Calculated properties

At the vdW-DF2 level, the Va<sub>O</sub><sup>×</sup> defect (next to 2 Ru and 1 W) in WRuO<sub>4</sub> in P-42<sub>1</sub>m, No. 113 (periodic cell with 24 atoms) shows an electronic DOS in a window of about ±0.4 eV centered on the Fermi energy of 0.288 states/eV per atom. According to RPBE, Si2CGe in Pmn21 has an electronic DOS in a window of about ±0.4 eV centered on the Fermi energy of 0.130 states/eV per atom. According to LDA, Ti4Co7Ge6 in Im-3m (remark: doubtful) has an electronic DOS in a window of about ±0.4 eV centered on the Fermi energy of 0.651 states/eV per atom. According to PBE+D3(BJ), the Va<sub>Te</sub><sup>×</sup> defect in zirconium(IV) telluride in P-3m1, No. 164 (periodic cell with 27 atoms) has an electronic DOS in a window of about ±0.4 eV centered on the Fermi energy of 0.434 states/eV per atom.